According to DFT-PBE, tetragonal In4AsPSb2 in P-42m (1 + 1 superlattice) has a volume of 32 Å³ per atom.
According to DFT-PBE, rhombohedral Nb2LiNaO6 in R3 (2 + 2 superlattice) has a mass per unit volume of 4.411 g/cm³, an average distance from each atom to its closest neighbor of 1.962 Å, a unit cell dimension a of 5.391 Å, a cell parameter along the c axis of 27.98 Å, a mean bond length at the Li site for 6-fold coordination of 2.250 Å and a mean bond length at the Na site for 6-fold coordination of 2.411 Å.
At the r²SCAN+D3(BJ) level, a two-dimensional (2D) nanosheet of BiSbSTe2 (two layers, turned 180°, Te over Te) shows a binding energy per unit area between the two layers of 0.313 J m⁻².
At the HSE06@PBE level, a sheet of Al2TeSe (remark: doubtful) shows a conduction band minimum below the vacuum level of 3.4 eV.
At the MACE-MPA-0 (machine-learned potential) level, hexagonal Sn2Fe3Mn3 in P-6m2 shows a c44 of 38.77 GPa, a maximum zone-centre phonon frequency ω_max of the modelled cell of 209.2 cm-1, a Poisson's ratio (Voigt–Reuss–Hill average) of 0.250, a speed of sound (longitudinal, polycrystalline) of 3.997 km/s, a transverse elastic wave velocity in the polycrystal of 2.306 km/s and a θ_D from the mean sound velocity of 313.5 K.
According to rev-vdW-DF2, Be4IBr6Cl in Pm (2 + 2 superlattice) has a volume of 27 Å³ per atom.
According to DFT-PBE, trigonal NiMnCd2S4 in P3m1 (1 + 1 superlattice) has a net magnetic moment μ of 0.8 μ_B/atom.
According to PBE+D3(BJ), a two-dimensional (2D) nanosheet of tungsten disulphide (WS2) has a unit cell dimension a of 3.158 Å, an average distance from each atom to its closest neighbor of 2.411 Å and a height difference Δz between the highest and lowest atoms of 3.155 Å.
At the PBE+D3 level, In6PNAs4 in Pmm2 (1 + 1 superlattice) shows a compression modulus of 59 GPa.
At the PBE+D3(BJ) level, a two-dimensional (2D) nanosheet of indium(II) telluride (InTe) (two layers, turned 180°, Te over In) shows a conduction band minimum below the vacuum level of 4.1 eV.
At the SevenNet-0 (machine-learned potential) level, trigonal W2ZrHfN4 in P-3m1 (2 + 2 superlattice) shows a formation enthalpy of -0.8 eV atom⁻¹.
According to DFT-PBE, Co2AgPd in P-6m2 (4 + 4 superlattice) has a D(E) averaged from about 0.4 eV below to about 0.4 eV above E_F of 1.123 states/eV per atom, a spin polarisation near the Fermi level of -73.13 % and a largest atomic spin magnetic moment of 1.948 Bohr magnetons.
At the PW91 level, hexagonal MoSiC2 in P63mc shows a formation enthalpy of 0.2 eV atom⁻¹.
At the SevenNet-0 (machine-learned potential) level, Cu3Sn in P63/mmc shows a formation enthalpy of 0.0 eV atom⁻¹. When Cu3Sn (phase not stated) is measured, the formation enthalpy is -8 kcal/mol.
At the rVV10 level, a two-dimensional (2D) nanosheet of ScGe2SbS5 (two layers, turned 180°, S over S) shows a binding energy per unit area between the two layers of 0.246 J m⁻².
According to HSEsol, a sheet of Bi2Te3 (two layers, turned 180°, Te over Te) has an ionization potential of 5.5 eV.